## Tc5BeSi2(321) (I4/mcm)
r2SCAN results
electron work function: 4.52 eV

## Ag3In8Ga (P422), wavelength: 633, thickness: 10
PBEsol results
smallest principal value of ħω_p: 6.60 eV
middle principal plasma frequency normalised by the highest: 1
reflectivity at 633 nm: 86 %
plasmonic quality factor −ε_1/ε_2 at 633 nm: 1.86
CIELAB lightness: 94
CIE a*: 0.00

## K2TaNbO6(01-12) (R3m)
r2SCAN results
remark: may be polar
surface energy σ: 0.92 J m⁻²

## BiSbSe4 (Cm), temperature: 600, bands: hse06, carriers: electrons, doping: 19
perturbation theory (r2SCAN) results
AMSET input high-frequency relative permittivity: 14.8

## Cd2Sn2AsP3 (C2)
r2SCAN+rVV10 results
magnetic moment: 0.00 μB/atom

## YCoC2 (Amm2)
r2SCAN results
calculated band gap: 0.00 eV

## CsBi (P21/c), temperature: 300
Boltzmann equation in r2SCAN+rVV10 results
average κ_L at 300 K (BTE, r2SCAN): 0.28 W/(m·K)
300 K lattice thermal conductivity (LTC) in the lowest-κ direction from r2SCAN Boltzmann transport calculations: 0.21 W/(m·K)
max-to-min anisotropy ratio of the phonon thermal conductivity at 300 K from r²SCAN BTE calculations: 1.75
mean phonon Γ/ω (r2SCAN+vdW, 300 K): 4.1 %
off-diagonal share of the phonon thermal conductivity at 300 K (r2SCAN including dispersion interactions): 30 %

## La2Cu2O5 (C2/c)
r2SCAN+U results
formation energy: -2.44 eV atom⁻¹